hexagonal Cr1 Lu3 Pr3 Sb1 Te1 [No. 174], element: Cr, hole: whole; r²SCAN, with a whole hole (remark: may be 1 to 2 eV off in a magnet with no gap); first inflection of the Cr K edge with a whole hole 5992.8 eV; first peak of the Cr K edge with a whole hole 5993.6 eV; tallest peak of the Cr K edge with a whole hole 6007.6 eV